Task: estimate the LAK on r2SCAN geometries result for InGaZnO4:Sn (R3m) at a doping concentration of 4.9×10²⁰ cm⁻³ (4% of Zn replaced) (host crystal with unmixed Ga and Zn layers at its undoped r2SCAN lattice constants, regularly spaced neutral dopants, without spin-orbit effects) (remark: not checked against measurements).
Answer: root-mean-square matrix element for electron scattering by dopants, multiplied by the cell volume, at wavevector transfer 0.50 Å⁻¹ and 0.80 eV from the band edge 230 eV Å³

Q: What does LAK on r2SCAN geometries give for Al:CdSe in the wurtzite (P6₃mc) phase at [Al] = 1.1×10²¹ cm⁻³ (6.25% of the Cd sites) (neutral dopants in a periodic supercell, lattice constants fixed at the undoped r2SCAN+rVV10 values, without SOC) (remark: not checked against measurements)?
A: The root-mean-square matrix element for electron scattering by dopants, multiplied by the cell volume, at wavevector transfer 0.45 Å⁻¹ and 0.98 eV from the band edge is 100 eV Å³.

Q: What does TASK on r2SCAN geometries give for β-Ga2O3 (space group C2/m) doped with 6.3×10²⁰ cm⁻³ Y substituting for 1.67% of the Ga (ordered neutral dopants, site CN = 6 (O neighbors), undoped-host lattice (r2SCAN), w/o SOC) (remark: not checked against measurements)?
A: The root-mean-square matrix element for electron scattering by dopants, multiplied by the cell volume, at wavevector transfer 0.56 Å⁻¹ and 0.92 eV from the band edge is 32 eV Å³.

Q: What does HSE06 on r2SCAN geometries give for AlN:S (P63mc, [S] = 1.3×10²¹ cm⁻³, 2.78% of N sites) (periodic neutral doping, host r2SCAN lattice, single mirror plane at the site, without spin-orbit coupling) (remark: not checked against measurements)?
A: The root-mean-square matrix element for electron scattering by dopants, multiplied by the cell volume, at wavevector transfer 0.63 Å⁻¹ and 0.80 eV from the band edge is 34 eV Å³.

Task: estimate the DFT (r2SCAN) result for tungsten-doped rutile GeO2 (P42/mnm), 4.17% Ge-site substitution, 1.5×10²¹ cm⁻³ (neutral-dopant supercell, cell held at the pristine r2SCAN lattice, point symmetry mmm at the site, spin-orbit coupling omitted) (remark: not checked against measurements; another form is close in energy, and other methods may prefer it; dopant states pin the Fermi level, so the carrier count is an estimate).
Answer: root-mean-square matrix element for electron scattering by dopants, multiplied by the cell volume, at wavevector transfer 0.73 Å⁻¹ and 1.54 eV from the band edge 40 eV Å³

Task: estimate the DFT (r2SCAN) result for heavily doped InGaZnO4 (R3m) in which 1.4×10²¹ boron atoms per cm³ replace 11.1% of the gallium atoms (Ga/Zn layer-ordered crystal, periodic neutral dopants on Cs sites, pristine r2SCAN cell, no SOC) (remark: not checked against measurements; another form is close in energy, and other methods may prefer it).
Answer: root-mean-square matrix element for electron scattering by dopants, multiplied by the cell volume, at wavevector transfer 0.73 Å⁻¹ and 1.51 eV from the band edge 48 eV Å³

Task: estimate the TASK on r2SCAN geometries result for CdTe (F-43m) with I on 1.56% of the Te sites (2.3×10²⁰ cm⁻³) (periodic array of neutral dopants, at the undoped r2SCAN+rVV10 lattice, no spin-orbit coupling) (remark: not checked against measurements).
Answer: root-mean-square matrix element for electron scattering by dopants, multiplied by the cell volume, at wavevector transfer 0.42 Å⁻¹ and 0.82 eV from the band edge 71 eV Å³

Q: What does HSE06 on r2SCAN geometries give for cubic BN (F-43m) doped with Se on 6.25% of the N sites (5.3×10²¹ cm⁻³) (periodic charge-neutral doping, pristine r2SCAN lattice constants, SOC not included) (remark: not checked against measurements)?
A: The root-mean-square matrix element for electron scattering by dopants, multiplied by the cell volume, at wavevector transfer 1.74 Å⁻¹ and 0.00 eV from the band edge is 57 eV Å³.

Q: What does LAK on r2SCAN geometries give for Pmc2₁ MgZnO2 with an Nb-for-Mg substitution level of 3.12% (6.6×10²⁰ cm⁻³) (ordered alloy, periodic dopants in charge state q = 0, undoped lattice parameters from r2SCAN, w/o SOC) (remark: not checked against measurements)?
A: The root-mean-square matrix element for electron scattering by dopants, multiplied by the cell volume, at wavevector transfer 0.56 Å⁻¹ and 0.78 eV from the band edge is 63 eV Å³.

Q: What does TASK on r2SCAN geometries give for oxygen-doped silicon (Fd-3m) with a substitutional dopant concentration of 3.9×10²⁰ cm⁻³ (0.781 at.%) (host at its undoped r2SCAN lattice constants, regularly spaced neutral dopants with local mm2 symmetry, without spin-orbit effects) (remark: not checked against measurements)?
A: The root-mean-square matrix element for electron scattering by dopants, multiplied by the cell volume, at wavevector transfer 0.58 Å⁻¹ and 0.04 eV from the band edge is 67 eV Å³.

Q: What does HSE06 on r2SCAN geometries give for crystalline BAs (F-43m) containing 3.12 Te_As impurities per hundred As sites (1.1×10²¹ cm⁻³) (periodic charge-neutral doping, pristine r2SCAN lattice constants, SOC not included) (remark: not checked against measurements)?
A: The root-mean-square matrix element for electron scattering by dopants, multiplied by the cell volume, at wavevector transfer 0.66 Å⁻¹ and 0.01 eV from the band edge is 28 eV Å³.

Q: What does DFT (r2SCAN) give for InSb (F-43m) with Tl on 3.12% of the In sites (4.5×10²⁰ cm⁻³) (periodic array of neutral dopants, at the undoped r2SCAN+rVV10 lattice, no spin-orbit coupling) (remark: not checked against measurements)?
A: The root-mean-square matrix element for electron scattering by dopants, multiplied by the cell volume, at wavevector transfer 0.83 Å⁻¹ and 0.74 eV from the band edge is 67 eV Å³.